DFT results

compound & space group & system & functional & volume [Å3/atom] \\
\hline
Sc₅SbBi₄ & Immm, #71 & - & DFT (PBEsol) & 26 \\
Cs₃YNb₂O₈ & P3̄m1, #164 & - & SevenNet-l3i5 (machine-learned potential) & 22 \\
ordered In₀.₂₅Ga₀.₇₅As & Pm, #6 & - & DFT (PBEsol) & 24 \\
GaB₂AlN₃As & Pm, #6 & - & HSE06 hybrid DFT & 10 \\
I2Br & C2 & - & HSE06+D3(BJ) & 38 \\
CuAgHgSiTe4 & I-4 & - & vdW-DF-cx & 29 \\
Be₆S₅O & P31m, #157 & -0.8% equibiaxial strain in (0001) & PET-MAD-S 1.6 (machine-learned potential) & 13 \\
tripotassium phosphide (K₃P) & P6₃/mmc, #194 & - & TM & 34 \\
Fr₂AgGaF₆ & Fm3̄m, #225 & - & r2SCAN meta-GGA & 18 \\
BaCaMg & Imma, #74 & - & LAK & 44 \\
Hf₅Ta₃V₄ & I4mm, #107 & - & r2SCAN meta-GGA & 18 \\
MgCdSTe & R3m, #160 & - & HISS & 29 \\